Calculated properties

ordered GaSb0.5As0.5 (Cm) was studied in LDA, where its energy of mixing from GaSb and GaAs in the R-3m structure equals 7.428 meV/atom.